According to r2SCAN+rVV10, C14H16N4O4Sn in P-1 has a mean Bader basin volume (N) of 10.5 Å³, a mean Bader basin volume (H) of 6.4 Å³, a mean Bader basin volume (Sn) of 12.3 Å³, a mean Bader basin volume (C) of 11.1 Å³ and a mean Bader basin volume (O) of 14.2 Å³.
At the r2SCAN+rVV10 level, UCa2Tl3S6 in C2/m shows a mean Bader basin volume (Tl) of 29.6 Å³, a mean Bader basin volume (Ca) of 13.4 Å³, a mean Bader basin volume (U) of 18.3 Å³ and a mean Bader basin volume (S) of 29.7 Å³.
According to r2SCAN, BaCo6S8 in R-3 has a mean Bader basin volume (Ba) of 24.7 Å³, a mean Bader basin volume (Co) of 10.3 Å³ and a mean Bader basin volume (S) of 20.9 Å³.
At the r2SCAN level, In5S8 in F-43m shows a mean Bader basin volume (In) of 16.0 Å³ and a mean Bader basin volume (S) of 28.8 Å³.
According to r2SCAN+rVV10, NbTiCu6Te8 in P-4m2 has a mean Bader basin volume (Cu) of 16.1 Å³, a mean Bader basin volume (Ti) of 11.2 Å³, a mean Bader basin volume (Nb) of 15.8 Å³ and a mean Bader basin volume (Te) of 35.5 Å³.
According to r2SCAN+U, Mn2Ti3Sn(PO4)6 in R3 has a mean Bader basin volume (Mn) of 11.8 Å³, a mean Bader basin volume (Ti) of 7.6 Å³, a mean Bader basin volume (Sn) of 9.7 Å³, a mean Bader basin volume (P) of 2.8 Å³ and a mean Bader basin volume (O) of 15.7 Å³.
At the r2SCAN+rVV10 level, Ba6AsTe2Cl3 in C2/m shows a mean Bader basin volume (Ba) of 30.5 Å³, a mean Bader basin volume (As) of 46.1 Å³, a mean Bader basin volume (Te) of 52.3 Å³ and a mean Bader basin volume (Cl) of 34.2 Å³.
At the r2SCAN level, CaBa2AsO6 in Fm-3m shows a mean Bader basin volume (Ba) of 22.3 Å³, a mean Bader basin volume (Ca) of 10.8 Å³, a mean Bader basin volume (As) of 5.8 Å³ and a mean Bader basin volume (O) of 13.2 Å³.
According to r2SCAN, Zn3Au2Cu2 in R-3m has a mean Bader basin volume (Cu) of 12.2 Å³, a mean Bader basin volume (Au) of 19.8 Å³ and a mean Bader basin volume (Zn) of 12.0 Å³.
At the r2SCAN+U level, Ti2O3F in Pmn2_1 shows a mean Bader basin volume (Ti) of 7.4 Å³, a mean Bader basin volume (O) of 13.0 Å³ and a mean Bader basin volume (F) of 12.1 Å³.
At the r2SCAN level, D022 tantalum trialuminide shows a mean Bader basin volume (Ta) of 24.1 Å³ and a mean Bader basin volume (Al) of 12.8 Å³.
According to r2SCAN, Ta2Nb10RhAu3 in Pmmm has a mean Bader basin volume (Ta) of 16.5 Å³, a mean Bader basin volume (Nb) of 15.9 Å³, a mean Bader basin volume (Rh) of 20.9 Å³ and a mean Bader basin volume (Au) of 22.7 Å³.